Compound & Space group & Method & Remark & Formation enthalpy [eV/atom] \\
\hline
KYSSe & No. 160 & PET-OMat-S (machine-learned potential) & - & -1.84 \\
Zn2STe & No. 115 & r2SCAN & - & -0.71 \\
AlHfZn & I4mm & r2SCAN & - & -0.24 \\
MnTiF6 & No. 225 & HSE06 & - & -3.39 \\
Mg2Cd4Se5Te & No. 156 & PBEsol & - & -0.73 \\
InGa3AlP5 & No. 8 & PET-OMat-S (machine-learned potential) & - & -0.41 \\
WMoPt2 & No. 123 & r2SCAN & - & -0.22 \\
LaYSb2B2N2 & No. 99 & PBEsol & - & -0.41 \\
Zr3FeRh2 & P4/mmm & PBEsol & - & -0.58 \\
LuCoSi & No. 129 & r2SCAN & - & -0.73 \\
CsZnSb & No. 194 & rVV10 & doubtful: it includes the strain energy of another functional's geometry & -0.43 \\
Rb5NaS2Te & No. 123 & PBEsol & - & -0.94 \\
PdNiIn2 & No. 123 & LDA & - & -0.34 \\
Ti4SiC3 & Pm-3m & r2SCAN & - & -0.53 \\
MgZn2In2O6 & No. 160 & optPBE-vdW & doubtful: it includes the strain energy of another functional's geometry & -1.83 \\
LaAg4 & No. 139 & PBEsol & - & -0.17 \\
TaAgCu4 & F-43m & MS1 & - & 0.07 \\
Nb2WMo & No. 47 & HSE06 & doubtful: it includes the strain energy of another functional's geometry & -0.07 \\
Ge5Si3C6 & Cm & PET-MAD-S 1.6 (machine-learned potential) & - & 0.47 \\
Li2BaBiP & No. 107 & LDA & - & -0.80 \\
BaTi2O5 & No. 5 & r2SCAN & - & -3.40 \\
Zn2GeSiAs4 & No. 121 & optB88-vdW & doubtful: it includes the strain energy of another functional's geometry & -0.12 \\
RuPb4P4 & No. 1 & PBEsol & - & 0.10 \\
ScAgCuIn & No. 216 & PBEsol & - & -0.33 \\
HgZn3Se4 & No. 156 & LDA & - & -0.54 \\
Mg2CdZn3S6 & No. 156 & LDA & - & -0.93 \\
NiAu2Cu & No. 47 & PBEsol & doubtful: it relaxed to a cell whose proportions differ from the given one's by over 8% & 0.01 \\
Ti3Zn2Ga & No. 164 & PBEsol & - & -0.30 \\
HfTiMo2Si4 & No. 6 & HSE06 & doubtful: it includes the strain energy of another functional's geometry & -0.54 \\
RbLiO & No. 129 & LDA & doubtful: it includes the strain energy of another functional's geometry & -1.60 \\
LaTaSbO & No. 129 & WC & - & -1.72 \\
Y2PtPd & No. 225 & PBEsol & - & -1.03 \\